Simulation summary

Crystal, System, Theory, Remark, Result
(111) face of bare copper, "ordered monolayer of the sulfonic acid C6H6O3S (R-SO3H → RSO3* + ½ H2, R = phenyl), 4.55 molecules/nm², 2 per cell", rev-vdW-DF2, this kind of calculation missed its lab check; such changes were mostly too negative, work function difference (coated minus uncoated) -2.24 eV
(110) face of bare tungsten, "ordered monolayer of the phosphonic acid C12H24F3O3P (R-PO(OH)2 → RPO3H* + ½ H2, R = 12,12,12-trifluorododecyl), 4.72 molecules/nm², 1 per cell", rev-vdW-DF2, this kind of calculation missed its lab check; such changes were mostly too negative, work function difference (coated minus uncoated) -1.66 eV
bare monoclinic HfO2(001), "ordered monolayer of the thiol C11H24OS (R-SH → RS* + H*, R = 11-hydroxyundecyl, H* on a surface anion), 3.79 molecules per nm², 1 per cell", optB88-vdW on rev-vdW-DF2 geometries, this kind of calculation missed its lab check; such changes were mostly too negative, "ΔWF upon coating (vacuum-level offset, band bending not included) -0.98 eV"
clean α-Al2O3(0001) surface, "ordered monolayer of the phosphonic acid C10H6F17O3P (R-PO(OH)2 → RPO3H* + H*, R = 1H,1H,2H,2H-perfluorodecyl, H* on a surface anion), 2.56 molecules/nm², 1 per cell", optB88-vdW on rev-vdW-DF2 geometries, "this kind of calculation missed its lab check; such changes were mostly too negative; protons moved, so the layer isn't quite the equation's product; includes a rearrangement of the surface", "ΔWF upon coating (vacuum-level offset, band bending not included) 1.40 eV"
(110) face of bare molybdenum, "ordered monolayer of the carboxylic acid C13H23F3O2 (R-COOH → RCOO* + ½ H2, R = 12,12,12-trifluorododecyl), 3.58 molecules/nm², 1 per cell", rev-vdW-DF2, "this kind of calculation missed its lab check; such changes were mostly too negative; a carboxylate has bent over, and binds through its carbon too", work function difference (coated minus uncoated) 0.01 eV
bare (100) surface of TiN, "ordered monolayer of the phosphonic acid C12H27O3P (R-PO(OH)2 → RPO3* + H2, R = dodecyl), 3.74 molecules/nm², 1 per cell", rev-vdW-DF2, this kind of calculation missed its lab check; such changes were mostly too negative, work function difference (coated minus uncoated) 0.64 eV